Formula; Space group; Theory; Remark; E_mix (ref. BeCd₃Te₄ and BeMg₃Te₄, both Cm) [meV/atom]
monoclinic BeMg₂CdTe₄ (beryllium magnesium cadmium telluride); Cm, No. 8; DFT-HSE06; doubtful: it includes the strain energy of another functional's geometry; 2.026